Compound & Space group & Functional & Remark & Result \\
\hline
Ti$_{2}$RhIr & Cmcm & DFT (r2SCAN) & - & reflection dip wavelength λ$_{dip}$ 520 nm; reflectivity at the bottom of the spectral dip 50 % \\
Pt$_{2}$Al & Pmma & DFT (r2SCAN) & metallic, and in good metals electrons carry most of the heat & B/G 2.41; longitudinal sound velocity 4.73 km/s; shear sound velocity 2.45 km/s; average acoustic velocity 2.74 km/s; Debye temperature 334 K; minimum lattice contribution to the thermal conductivity 0.90 W/(m·K) \\
ScW$_{3}$B$_{4}$ & Pmm2 & DFT (r2SCAN) & - & plasma frequency 3.50 eV; √⟨v_F²⟩ 4.94 ×10⁵ m/s; bulk resistivity × electron mean free path 21.4 ×10⁻¹⁶ Ω m²; minimum plasma frequency 2.69 eV; Drude plasma energy (maximum over directions) 4.09 eV; ρ × λ (best axis) 17.0 ×10⁻¹⁶ Ω m² \\
Am1 O5 Si1 V1 & P$\bar{1}$, triclinic & r2SCAN+U & - & effective hole mass 22° away from the [10−1] direction 21 m_e \\
KSb3O4Cl2 & Amm2 & DFT (r2SCAN) & - & formation energy per atom -1.50 eV per atom \\
NiS$_{3}$O$_{9}$ & Cc & hybrid DFT (HSE06) & - & maximum magnitude of the atomic-sphere moment μ(Ni) 1.75 μ_B \\
C$_{24}$H$_{20}$BNa (sodium tetraphenylborate) & I-42m & DFT (r2SCAN) & - & r²SCAN bandgap excluding SOC 4.01 eV \\
NbNiRhZn & I-4m2 & DFT (r2SCAN) & - & real part of the relative permittivity at 633 nm 8.7; optical dielectric constant (imaginary part, 633 nm) 29 \\
EuAl$_{2}$Si$_{2}$ & P-3m1 & DFT (r2SCAN) & - & Si quadrupolar asymmetry parameter η$_{Q}$ 0.00 \\
Na$_{3}$Zn$_{4}$F$_{12}$ & Im-3 & DFT (r2SCAN) & - & interband imaginary permittivity ε″ at 0.5 eV 2.2; interband imaginary permittivity ε″ at 0.75 eV 0.49; interband imaginary permittivity ε″ at 1 eV 0.19; interband imaginary permittivity ε″ at 1.25 eV 0.27; interband imaginary permittivity ε″ at 1.5 eV 0.29; interband imaginary permittivity ε″ at 2 eV 0.51 \\
C2 In1 Sc4 Si1 & P$\bar{6}$m2, hexagonal & DFT (r2SCAN) & - & stiffness matrix element C$_{11}$ 198 GPa; stiffness matrix element C$_{12}$ 62.2 GPa; stiffness matrix element C$_{13}$ 37.9 GPa; stiffness matrix element C$_{33}$ 217 GPa; stiffness matrix element C$_{44}$ 53.4 GPa \\
NpSi & Pnma & DFT (r2SCAN) & - & mean Bader charge on neptunium atoms 1.08 e; mean Bader charge on silicon atoms -1.08 e \\